First-principles data

compound	system	functional	surface energy [J m⁻²]	experiment
hcp silver	(0001) facet, 9.5 Å film	r2SCAN	0.89	Ag (Fm-3m): mean surface energy 1.14 J/m² (crystal-vapour)